Calculated properties

formula & space group & system & functional & remark & result \\
\hline
MoNi$_{14}$V & Imm2 & - & r²SCAN & - & density of states within about 0.4 eV of the Fermi energy 1.449 states/eV per atom \\
CCl2F2 & Fdd2 & - & B1WC & - & computed E$_{gap}$ 7.5 eV \\
LiCu8 & I4/mmm & - & LDA & doubtful: it includes the strain energy of another functional's geometry & ΔH$_f$ 0.0 eV per atom \\
LaTaP2 & R-3m & - & PBEsol & - & theoretical density 7.968 g/cm^3; average nearest-neighbor distance ⟨d$_{NN}$⟩ 2.638 angstrom; unit-cell parameter a 3.793 angstrom; cell length c 19.16 angstrom; avg. NN distance at the Ta site (6 neighbors) 2.558 angstrom \\
Al$_2$C$_3$Ti$_5$ MAX phase & - & -2% biaxial strain in the (11-20) plane & SevenNet-l3i5 (machine-learned potential) & - & strain energy 9.866 meV atom⁻¹; half-trace of the in-plane stress tensor (compression negative) -6.024 GPa \\
In2SnSe & Pmm2 & - & MACE-MPA-0 (machine-learned potential) & - & volume per atom 34 A^3/atom \\
AlGa$_4$InN$_6$ & Cmmm & -0.8% uniaxial strain along [001] & HSE06 & - & volume per atom 10 A^3/atom \\
Hf2SnSe6 & C2/m & +3.6% shear strain between [010] and [100] & B3PW91 & - & computed E$_g$^dir 1.734 eV \\